Simulation summary

Formula & Symmetry & System & Theory & Remark & Result & lab value \\
\hline
Er$_{2}$Ru$_{2}$Pb & Cmmm & - & r2SCAN & - & mass density 10.93 g cm⁻³; energy relative to the most stable decomposition products 68 meV per atom; electronic density of states at the Fermi level N(E$_{F}$) 0.57 per eV per atom & - \\
NaSrAs (10$\bar{1}$0) & P$\bar{6}$2m & - & HSE06, with the vacuum from r2SCAN+rVV10 & - & HSE06 ionization potential 2.93 eV; E$_{vac}$ − E$_{C}$ (HSE06) 1.33 eV & - \\
TlPbOF & P4/nmm & - & r2SCAN+rVV10 & - & formation energy -1.55 eV/atom & - \\
CoPtGa$_{3}$ & P3m1 & - & r2SCAN & - & magnetization M 0.00 μB/atom & - \\
LaCuBi$_{2}$ & I4/mmm & - & r2SCAN & - & formation energy -0.62 eV/atom & - \\
H$_{3}$CO–Si–CH$_{2}$–Si–NH$_{2}$ surface dimer under −1% strain & - & - & VASP (PBE, initial state) & - & N 1s chemical shift -0.51 eV; Si 2p binding energy shift of the right atom 0.07 eV & - \\
BaSc$_{2}$Te$_{4}$ & Pnma & - & r2SCAN+rVV10 & - & average volume per atom 31.9 A^3/atom & - \\
La5SbAs4 & P4/nmm & - & r2SCAN+rVV10 & - & mass density 6.07 g cm⁻³; energy relative to the most stable decomposition products 20 meV per atom; cohesive energy 5.37 eV/atom; electronic density of states at the Fermi level N(E$_{F}$) 0.05 per eV per atom & - \\
Ba$_{2}$YGaTe$_{5}$ & Cmc2$_{1}$ & - & r2SCAN+rVV10 & - & mass density 5.56 g cm⁻³; energy relative to the most stable decomposition products 0 meV per atom; cohesive energy 4.24 eV/atom & - \\
NaLaO$_{2}$ & I4$_{1}$/amd & - & r2SCAN & - & average volume per atom 16.4 A^3/atom & - \\
PbAs$_{2}$O$_{6}$ & P$\bar{3}$1m & - & a calculation of effective masses (r2SCAN on HSE06+D3's structure, without spin-orbit coupling) & - & average hole effective mass 0.64 m_e; DOS effective mass of electrons m$_{de}$ 0.39 m_e; minimum directional electron effective mass 0.38 m_e; electron effective mass in the heaviest direction 0.44 m_e; vertical energy gap from the conduction band edge to the next band up 2.27 eV; density of states effective mass of holes m$_{dh}$ 1.08 m_e & - \\
double perovskite Nd$_{2}$MgTiO$_{6}$ & - & - & HSE06 & 4f levels left out & calculated E$_{gap}$ 5.04 eV & - \\
BeZrTe & I4/mmm & - & r2SCAN & - & average volume per atom 25.2 A^3/atom & - \\
trigonal Cu$_{3}$ErBa$_{2}$ & P3m1 & - & PBEsol & 4f moments left out & magnetization M 0.00 μB/atom & - \\
CdTe–ZnTe alloy (50% ZnTe) doped with P to 10^19.3 cm⁻³, grown at 1000 °C, anion share 0.42 and a hydrogen partial pressure of 10^0 bar, with a post-growth anneal at 400 °C & - & - & our DFT code (r2SCAN) & - & log10 hole carrier concentration (cm-3) 19.30; acceptor level E$_{A}$ 0.0472 eV; decimal logarithm of the compensation charge density in cm⁻³ 14.54; supersaturation Δμ -0.355 eV & - \\
SiO2: α-quartz with 3 C and 1 H added, and 3 Si removed, in charge state +1, structure f3069e & - & - & our DFT code (PBEsol) & - & relative energy (starting structure = 0) -0.21 eV & - \\
SrPd$_{2}$As$_{2}$ (103) & I4/mmm & - & r2SCAN & - & surface formation energy 0.62 J m-2 & - \\
In$_{6}$WO$_{12}$ & R$\bar{3}$ & - & r2SCAN & - & magnetization M 0.00 μB/atom & - \\
PbSnO3 & Imma & - & r2SCAN & - & mass density 9.19 g cm⁻³; energy relative to the most stable decomposition products 65 meV per atom; cohesive energy 4.49 eV/atom & PbSnO3 (phase not stated): density = 8.1 g/cm³ \\
TaC on a 2.5 nm/0.5 nm HfO$_{2}$/SiO$_{2}$ gate dielectric (3 O-plane N, 1 contact-plane Mo) & - & - & PBEsol rigid separation & - & work of separation 7.00 J m-2 & - \\
Sc$_{3}$SnN (310) & Pm$\bar{3}$m & - & r2SCAN & - & surface formation energy 1.44 J m-2 & - \\
AlSiS$_{3}$ & R$\bar{3}$ & neutral V$_{Si}$, Si-rich & r2SCAN & - & formation enthalpy 2.67 eV & - \\
Al$_{2}$RhV$_{3}$O$_{12}$ & C2/m & Si$_{V}$ & r2SCAN & - & room-temperature spectral width of the acceptor emission 0.66 eV; HR factor of the defect 14.8 & - \\
Ac$_{2}$CuSi$_{2}$ (010) & Cmcm & - & r2SCAN & - & surface formation energy 0.50 J m-2 & - \\
Si: silicon with 1 As and 1 C added, and 3 Si removed, structure d05191 & - & - & our DFT code (PBEsol) & - & relative energy (starting structure = 0) -0.47 eV & - \\
LuInS3 & Cmc21 & - & r2SCAN & - & average volume per atom 25.7 A^3/atom & - \\
LiGdOSe & P4/nmm & - & r2SCAN & - & Wulff shape elongation 1; ECS flatness 1.24; Wulff-shape surface energy Σγ_hkl A$_{hkl}$/ΣA_hkl 0.72 J m-2; 5 nm particle formation energy -2.502 eV/atom & - \\
PbHgF6 & R-3 & - & r2SCAN & - & average volume per atom 16.0 A^3/atom & - \\
chalcopyrite CaGeN$_{2}$ & - & - & r2SCAN & - & magnetization M 0.00 μB/atom & - \\
CaYNi$_{4}$ (111) & F$\bar{4}$3m & another cut & r2SCAN & - & surface formation energy 1.43 J m-2 & - \\
ThSi$_{2}$N$_{2}$ & P$\bar{3}$m1 & - & HSE06 & - & calculated E$_{gap}$ 0.24 eV & - \\
CsLuCdTe$_{3}$ & Cmcm & - & r2SCAN+rVV10 & - & magnetization M 0.00 μB/atom & - \\